First-principles data

With HSE06, we obtain for ordered Mg0.4Zn0.6Se0.8Te0.2 (R3m) (-1.2% uniaxial strain parallel to [1-100]) a frequency of the lowest Γ-point optical mode (negative values denote imaginary frequencies) of 28.64 cm^-1.
With PET-OMAD-S (machine-learned potential), we obtain for NbCuNi6 (Cmmm) (-1% biaxial strain parallel to (001)) a frequency of the lowest Γ-point optical mode (negative values denote imaginary frequencies) of 115.6 cm^-1.
With GFN1-xTB (tight binding), we obtain for B2PAs (P-4m2) (+0.75% biaxial strain in the (100) plane) a frequency of the lowest Γ-point optical mode (negative values denote imaginary frequencies) of 219.2 cm^-1.
Calculations on Ti2NbAu (P4/mmm) (constrained to the Zr2NbAu lattice) with r2SCAN yield a frequency of the lowest Γ-point optical mode (negative values denote imaginary frequencies) of 72.45 cm^-1.
With PET-OMat-S (machine-learned potential), we obtain for GaAl4N2As3 (R3m) a frequency of the lowest Γ-point optical mode (negative values denote imaginary frequencies) of 46.59 cm^-1.
Calculations on ordered Mg0.2Cd0.4Hg0.4Te (Imm2) with PBEsol yield a frequency of the lowest Γ-point optical mode (negative values denote imaginary frequencies) of 21.33 cm^-1.
With PET-OMat-S (machine-learned potential), we obtain for Rb4Li2BiSb (Amm2) a frequency of the lowest Γ-point optical mode (negative values denote imaginary frequencies) of 37.34 cm^-1.
Calculations on NbPt3 (P4/mmm) with HSE06 yield a frequency of the lowest Γ-point optical mode (negative values denote imaginary frequencies) of 80.85 cm^-1.
Calculations on Sn2S5 (C2/m) with PBEsol yield a frequency of the lowest Γ-point optical mode (negative values denote imaginary frequencies) of -223.9 cm^-1.
With r2SCAN, we obtain for yttrium oxytelluride (P-3m1) a frequency of the lowest Γ-point optical mode (negative values denote imaginary frequencies) of 114.1 cm^-1.
With r²SCAN+rVV10, we obtain for TiNb3S5Se3 (P3m1) a frequency of the lowest Γ-point optical mode (negative values denote imaginary frequencies) of 16.43 cm^-1.
With HSE06+D3, we obtain for ScAlO2Cl2 (Pmm2) a frequency of the lowest Γ-point optical mode (negative values denote imaginary frequencies) of 72.57 cm^-1.
With MACE-MPA-0 (machine-learned potential), we obtain for MgAgInSn (Cm) a frequency of the lowest Γ-point optical mode (negative values denote imaginary frequencies) of 71.38 cm^-1.
Calculations on PtIr2CuAl4 (P4mm) with PBEsol yield a frequency of the lowest Γ-point optical mode (negative values denote imaginary frequencies) of 65.89 cm^-1, a phonon-limited basal-plane resistivity at 300 K of 16.45 μΩ cm, a c-axis resistivity due to electron-phonon scattering at 300 K of 22.53 μΩ cm, a λe-ph of 0.379 and a mean free path le of conduction electrons at 300 K of 17.36 nm.
Calculations on TiTaAgAl (Pmmm) with PBEsol (remark: doubtful: it relaxed to a cell whose proportions differ from the given one's by over 8%) yield a frequency of the lowest Γ-point optical mode (negative values denote imaginary frequencies) of 119.2 cm^-1.
Calculations on CdSbAs (P3m1) with rev-vdW-DF2 yield a frequency of the lowest Γ-point optical mode (negative values denote imaginary frequencies) of 83.19 cm^-1.
Calculations on Mo2RhAl (Pmmm) with PBEsol yield a frequency of the lowest Γ-point optical mode (negative values denote imaginary frequencies) of 99.70 cm^-1.
Calculations on Nb2CrMn (Fm-3m) (+1% uniaxial strain parallel to [001]) with HISS yield a frequency of the lowest Γ-point optical mode (negative values denote imaginary frequencies) of 235.0 cm^-1.
With MACE-MPA-0 (machine-learned potential), we obtain for AuInSn (R-3m) a frequency of the lowest Γ-point optical mode (negative values denote imaginary frequencies) of 35.04 cm^-1.
With PET-MAD-S 1.6 (machine-learned potential), we obtain for TaC2 (P6/mmm) (constrained to the TaB2 lattice) a frequency of the lowest Γ-point optical mode (negative values denote imaginary frequencies) of -561.0 cm^-1.
With MACE-MPA-0 (machine-learned potential), we obtain for Ni3In (Pm-3m) (+1.2% uniaxial strain along [001]) a frequency of the lowest Γ-point optical mode (negative values denote imaginary frequencies) of 113.3 cm^-1.
Calculations on InGa2P3 (Cmc2_1) with r2SCAN yield a frequency of the lowest Γ-point optical mode (negative values denote imaginary frequencies) of 55.68 cm^-1, a ⟨ε∞⟩ of 9.323 and an orientationally averaged refractive index in the long-wavelength limit of 3.053.
Calculations on AlGaSnI6 (R3) (+0.5% uniaxial strain along [1-100]) with PET-OMat-S+D3(BJ) (machine-learned potential) yield a frequency of the lowest Γ-point optical mode (negative values denote imaginary frequencies) of 23.29 cm^-1.
Calculations on Mn2OSe (I-42d) with PET-OMat-S (machine-learned potential) (remark: not the ground state) yield a frequency of the lowest Γ-point optical mode (negative values denote imaginary frequencies) of 67.38 cm^-1.